First-principles data

At the r²SCAN level, Sr2MgZn3Al4 [P-4m2] shows a Re εr at 633 nm wavelength of -4.0 and an absorptive part ε2 of the complex permittivity for 633 nm light of 24. At the r²SCAN level, Ca3Ag2Ge [P-3m1] shows a Re εr at 633 nm wavelength of -5.4 and an absorptive part ε2 of the complex permittivity for 633 nm light of 11. At the r²SCAN level, CuIn8 [I4/mmm] shows a Re εr at 633 nm wavelength of -42 and an absorptive part ε2 of the complex permittivity for 633 nm light of 15. According to r²SCAN, Ti4CP2 [Pbam] has a Re εr at 633 nm wavelength of 2.9 and an absorptive part ε2 of the complex permittivity for 633 nm light of 13. At the r²SCAN level, Nb2NiPd [P4/mmm] shows a Re εr at 633 nm wavelength of -14 and an absorptive part ε2 of the complex permittivity for 633 nm light of 21. At the r²SCAN level, Ti2MnB2 [P4/mbm] shows a Re εr at 633 nm wavelength of 14 and an absorptive part ε2 of the complex permittivity for 633 nm light of 26. At the r²SCAN level, V2MoCr2 [R-3m] shows a Re εr at 633 nm wavelength of 3.5 and an absorptive part ε2 of the complex permittivity for 633 nm light of 33. According to r²SCAN, Ca4PdGe [C2/c] has a Re εr at 633 nm wavelength of -3.2 and an absorptive part ε2 of the complex permittivity for 633 nm light of 14. At the r²SCAN level, Mg8AgZn2 [Immm] shows a Re εr at 633 nm wavelength of -30 and an absorptive part ε2 of the complex permittivity for 633 nm light of 27. According to r²SCAN, BaNi2Ge [R-3m] has a Re εr at 633 nm wavelength of -1.2 and an absorptive part ε2 of the complex permittivity for 633 nm light of 13. According to r²SCAN, Sc4PdCu2Ag [R-3m] has a Re εr at 633 nm wavelength of -4.0 and an absorptive part ε2 of the complex permittivity for 633 nm light of 6.7. At the r²SCAN level, Ca2Au2Zn3 [C2/m] shows a Re εr at 633 nm wavelength of -12 and an absorptive part ε2 of the complex permittivity for 633 nm light of 14.